HSE06 run on (11-20)-oriented K2MgCoH6 surface (P-3m1), 8.6 Å film finished: DOS within ~0.2 eV of E_F = 0.272 states/eV per atom
r2SCAN run on NaAgF4 (Fmmm), Mg_Na defect, 1 in 4 finished: unit-cell edge length a = 7.685 Å, b = 7.594 Å, unit-cell edge length c = 10.29 Å, ⟨d_NN⟩ (dopant site, 8-fold coordination) = 2.157 Å, relative change in volume per atom = -3.932 %
r2SCAN run on Sr3Pd8Au (C2/m), Pd_Sr× defect (16-fold site), 36-atom cell finished: DOS within ~0.4 eV of E_F = 0.711 states/eV per atom
r2SCAN run on MnPd5As (P4/mmm), Mn_i× defect, 28-atom cell finished: maximum host-atom displacement Δr_max = 0.071 Å
r2SCAN run on Sc2ZnO4 (R3m) finished: unit-cell edge length a = 6.233 Å, unit-cell edge length c = 14.79 Å
PBEsol run on CoPt2Ni4, (100) film, about 8 Å thick (on the ordered crystal's own axes) finished: DOS within ~0.2 eV of E_F = 1.523 states/eV per atom, spin polarisation in the vicinity of the Fermi level = -72.92 %, max. atomic spin moment m_s = 1.935 Bohr magnetons
PBEsol run on orthorhombic LaScO3 (Pnma), Se_O defect (4-fold site), 1 in 24 finished: energy of substitution = 5.07 eV
r2SCAN run on TiPo (P63/mmc), (10-10) surface, 6.4 Å film finished: surface energy σ = 0.00 J m-2
PET-MAD-S 1.6+D3(BJ) (machine-learned potential) run on CdHgAsBr (Pmma) finished: volume per atom = 30.2 Å^3/atom
r2SCAN run on (10-10)-oriented Sc3Ir2Co surface (P-3m1), 7.7 Å film finished: DOS within ~0.2 eV of E_F = 0.525 states/eV per atom, spin polarisation in the vicinity of the Fermi level = -8.09 %, max. atomic spin moment m_s = 1.725 Bohr magnetons
MS-PBEl run on (11-20)-oriented Zr2TaC2N surface (P3m1), 6.5 Å film (remark: doubtful: it includes the strain energy of another functional's geometry) finished: surface energy σ = 2.88 J m-2
GAM run on full-Heusler Co2MnGa finished: DOS within ~0.4 eV of E_F = 0.892 states/eV per atom, spin polarisation in the vicinity of the Fermi level = -19.30 %, max. atomic spin moment m_s = 3.110 Bohr magnetons; vs experimental value: ordered moment = 3 μB (L21, for Mn)
r2SCAN run on Mg3La2Pd2 (C2/m), (100) surface, 4.8 Å film finished: WF = 2.57 eV
PBEsol run on MgTi2O5 (C2/c), vanadium dopant on a titanium site, 1 in 12 (remark: doubtful) finished: theoretical largest gap near E_F = 2.113 eV; vs experimental value: undoped MgTi2O5 (pseudobrookite, Cmcm): band gap = 3.4 eV
LDA run on (010)-oriented Ba2SrTaO6 surface (C2/m), 9.1 Å film (remark: doubtful: it includes the strain energy of another functional's geometry) finished: surface energy σ = 1.14 J m-2
r2SCAN run on RuPtO4 (P21/c), B_i× defect, 24-atom cell finished: DOS within ~0.4 eV of E_F = 0.354 states/eV per atom
MS-B86bl run on WMoS2Te2, Se_S defect (next to 1 Mo and 2 W) in a sheet, 1 in 12 (remark: doubtful) finished: conduction band minimum below the vacuum level = 3.24 eV
r²SCAN+SOC run on PdGa3 (Cmcm) finished: DOS within ~0.2 eV of E_F = 0.221 states/eV per atom
PET-OMat-S (machine-learned potential) run on Mo2CoNi2Si4 (Imm2) finished: volume per atom = 14.2 Å^3/atom
rVV10 run on TaW3S8 (Imm2), neutral W vacancy (site 2 of 2), 24-atom cell, from the pure elements finished: formation energy E_f = 4.50 eV
PBEsol run on (11-20)-oriented Pb4GeTe5 surface (R-3m), 4.5 Å film finished: theoretical band-gap energy = 0.88 eV
AM05 run on V2SnO6 (P-31m) finished: DOS within ~0.4 eV of E_F = 0.490 states/eV per atom, spin polarisation in the vicinity of the Fermi level = 63.54 %, max. atomic spin moment m_s = 0.808 Bohr magnetons
AM05 run on InGa3P4 (P-4m2), Ga_In× defect, 32-atom cell, from the pure elements (remark: doubtful: it includes the strain energy of another functional's geometry) finished: formation energy E_f = -0.47 eV
r2SCAN run on NbWB (Cmcm) finished: unit-cell edge length a = 3.261 Å, b = 14.95 Å, unit-cell edge length c = 3.178 Å, theoretical density = 12.33 g cm⁻³, avg. NN distance r_NN = 2.260 Å, closest atom–atom distance = 1.893 Å